At the rev-vdW-DF2 level, cubic IrPtGe (space group F-43m) shows a N(E) within ~0.4 eV of EF of 0.344 states/eV per atom.
According to BEEF-vdW, neutral antisite Pt on the Al sublattice (PtAl) in tetragonal Pt2CuAl (space group P4/mmm) (32-atom cell) has a N(E) within ~0.4 eV of EF of 0.324 states/eV per atom.
According to r2SCAN+D3(BJ)-ATM, an Al-on-In substitution (AlIn) in trigonal Ti8In2C3N3 (space group P-3m1) (12.5% Al) has a N(E) within ~0.4 eV of EF of 0.324 states/eV per atom.
According to SCAN, a Pt-on-Pd substitution (PtPd) (site 2 of 2) in tetragonal Fe3Pd2 (space group P4/mmm) (25% Pt) has a N(E) within ~0.4 eV of EF of 0.635 states/eV per atom, a spin polarization P close to the Fermi level of -61.15 %, a total magnetic moment per cell of 19.54 μ_B and a maximum local spin moment of 3.260 μ_B.